Computed values

* a bilayer of α-In2Se3-type Ga2Te3 (fourfold side down) in AbBcA CaAbC stacking, sites lettered from the bottom, anions in capitals: rev-vdW-DF2 (remark: not checked against measurements; rough, as the gap is nearly or fully closed; a layer's own planes slip at some shifts, so it may keep its form only by symmetry) valence band maximum relative to the vacuum above -5.274 eV, conduction band minimum relative to the vacuum above -5.336 eV
* single GaS sheet placed on a single polar sheet of CuBiP2S6, √3×√3 on 1×1, 30° twist, polar layer lattice-matched by strain, its polarization P directed toward GaS, contact at its Cu-side surface: optB86b-vdW (remark: not checked against measurements) valence band maximum relative to the vacuum above -5.980 eV, conduction band minimum relative to the vacuum above -3.952 eV
* bilayer of GaSe-type GaInS2 (S-In-Ga-S from the bottom) on SnS2 in AbC AccA stacking, sites labeled bottom to top, uppercase for anions and lowercase for cations, strained to the same lattice parameter: rev-vdW-DF2 (remark: not checked against measurements) valence band maximum relative to the vacuum above -6.254 eV, conduction band minimum relative to the vacuum above -5.091 eV
* bilayer of PtSSe (Se-Pt-S from the bottom) on ZrS2 in AbC BaC stacking, sites labeled bottom to top, uppercase for anions and lowercase for cations, strained to the same lattice parameter: LDA (remark: not checked against measurements) valence band maximum relative to the vacuum above -6.502 eV, conduction band minimum relative to the vacuum above -6.352 eV
* a 6-layer stack of WS2 in AbA BcB CaC AbA CaC BcB stacking, sites lettered from the bottom, anions in capitals: HSE06 on r²SCAN+rVV10 geometries (remark: not checked against measurements) valence band maximum relative to the vacuum above (at Γ) -5.447 eV, share of the valence band maximum on layer 1 from the bottom 1 %, share of the valence band maximum on layer 2 from the bottom 9 %, share of the valence band maximum on layer 3 from the bottom 27 %, share of the valence band maximum on layer 4 from the bottom 39 %, share of the valence band maximum on layer 5 from the bottom 21 %